First-principles data

Calculations on Al on Si's site next to C on N's site in Si2N2O in Cmc21 (charge 0, C1 symmetry) with HSE06 at r2SCAN's lattice yield an average C–Si bond length over 2 bonds to the defect C of 1.832 Å.